DFT results

* Sn2WS4Se2 (space group P-6m2, no. 187): r2SCAN+D3(BJ) density 5.765 g/cm³, mean distance to the nearest neighbour 2.574 Å, lattice constant a 3.483 Å, lattice constant c 19.40 Å, mean distance from the Sn site to its 6 nearest neighbours 2.576 Å